Computed values

We ran DD-r²SCANH with spin-orbit coupling on Cs$_{3}$BP$_{2}$ (C2/c) and found that its calculated bandgap is 3.24 eV.
We ran HSE06 on CsSnVO$_{4}$ (P3m1) and found that its calculated direct gap E$_{g}$^dir is 4.13 eV.